Simulation summary

Calculations on ScInO<sub>3</sub> (space group R32, rhombohedral) with r2SCAN yield a calculated smallest direct gap of 3.773 eV.

With revPBE, we obtain for TaWMo<sub>2</sub>P<sub>4</sub> (space group Pmm2, orthorhombic) ((001) in-plane biaxial strain of +1.6%, no out-of-plane cell relaxation) a density of states within about 0.2 eV of the Fermi level of 0.393 states/eV per atom.

With PBE+D3(BJ), we obtain for SnOS (space group P4/nmm, tetragonal) an energy of formation of -0.8 eV per atom.

With PBEsol, we obtain for Ru<sub>2</sub>PtNi (space group C2/m, monoclinic) (at the lattice parameters of Fe<sub>2</sub>PtNi) a density of states within about 0.2 eV of the Fermi level of 1.345 states/eV per atom and a mean Fermi velocity of 3.264 10⁵ m/s.

Calculations on Ge<sub>2</sub>CO<sub>2</sub> (space group I-4m2, tetragonal) ((001) in-plane biaxial strain of -3%, no out-of-plane cell relaxation) with PBE+D3(BJ) yield an energy relative to the unstrained cell of 24.46 meV/atom and a mean in-plane stress, positive in tension of -11.11 GPa.

Calculations on MnFeCo<sub>2</sub>Pt<sub>2</sub>Ni<sub>2</sub> (space group P4/mmm, tetragonal) with r2SCAN yield a net moment of 1.5 μB per atom.

With PBEsol, we obtain for Co2Ni2VGe (space group P3m1) (at 5 GPa) a density of states within about 0.2 eV of the Fermi level of 0.967 states/eV per atom.

Calculations on calcite-type aluminum orthoborate (space group R-3c, rhombohedral) (ε<sub>biax</sub> = -3% in the (0001) plane) with PBEsol yield a lowest optical phonon at the zone centre (negative if imaginary) of 301.0 cm⁻¹, a mean electronic relative permittivity of 3.216, a long-wavelength refractive index (mean over directions) of 1.793 and a birefringence (extraordinary less ordinary index) of -0.056.

Calculations on GeSi3C3Sn (space group Cm) (+1% biaxial strain in the (100) plane) with r2SCAN yield a density of states within about 0.2 eV of the Fermi level of 0.074 states/eV per atom, an energy relative to the unstrained cell of 3.068 meV/atom and a mean in-plane stress, positive in tension of 3.602 GPa.

With PBE+D3(BJ), we obtain for WMo<sub>3</sub>S<sub>8</sub> (space group Pmm2, orthorhombic) (shear strain of +5.4% between the [100] and [010] directions) an energy relative to the unstrained cell of 2.993 meV/atom and a shear stress of 0.921 GPa.

Calculations on LaLuSe3 (space group P21/m) with PBE yield a volume of 30 Å³ per atom.

Calculations on YSc<sub>6</sub>AlN<sub>8</sub> (space group Pmm2, orthorhombic) with PBE yield a longest distance from Y to its first shell of neighbours of 2.363 Å.